| crystal | symmetry | system | theory | remark | result | experiment |
|---|---|---|---|---|---|---|
| NpTe (neptunium monotelluride) | #225 | - | HSE06 hybrid DFT | - | cell volume per atom 30.3 Å3/atom | - |
| VNi | #166 | - | SevenNet-0 (machine-learned potential) | - | formation energy -0.08 eV atom⁻¹ | - |
| Cu7Ag2 | P-31m | - | EAM (force field) | - | lowest optical-branch frequency at the BZ center (negative for an imaginary mode) 58.04 cm-1 | - |
| Ta3TiC2Pb2 | P3m1 | - | rMS-RPBEl | - | formation energy -0.32 eV atom⁻¹ | - |
| Heusler TiCu2Al | - | -2.4% biaxial strain in the (111) plane | TM | - | mean density of states in a window of roughly ±0.2 eV centred on EF 0.408 states/eV per atom; avg. Fermi velocity vF 5.119 10⁵ m/s | - |
| PbSiO4 | #216 | - | SevenNet-l3i5 (machine-learned potential) | - | cell volume per atom 25.1 Å3/atom | - |
| tetragonal barium tungsten oxide | - | -3.6% uniaxial strain along [001], other dimensions held | GW (G₀W₀@r²SCAN) | - | calculated VBM–CBM gap 7.15 eV | - |
| CsRbCdFeH6 | #156 | - | r2SCAN meta-GGA | doubtful | mh* (harmonic average over directions) 7.719 m₀ | - |
| SrCdYTaO6 | #216 | on the lattice of SrMgYTaO6 | SCAN+rVV10 | - | mh* (harmonic average over directions) 0.557 m₀ | - |
| SeO2 | Pmc21 | - | HSE06+D3 | - | unit cell dimension a 5.071 Å; b 4.502 Å; unit-cell edge length c 7.803 Å; D_calc 4.138 g cm⁻³; average nearest-neighbour interatomic distance 1.676 Å; longest center-to-vertex distance in the O coordination polyhedron 1.791 Å | SeO2 (downeyite, P42/mbc): density 4.15 g/cm³ |
| ZrSi2 (zirconium disilicide) | #63 | - | rev-vdW-DF2 | - | mean density of states in a window of roughly ±0.2 eV centred on EF 0.248 states/eV per atom | - |
| Ga4Al2P3As3 | #6 | +3.6% uniaxial strain along [100] | DFT (PBEsol) | - | mh* (harmonic average over directions) 0.159 m₀; strain energy per atom 10.13 meV per atom; uniaxial normal stress (compression negative) 4.266 GPa | - |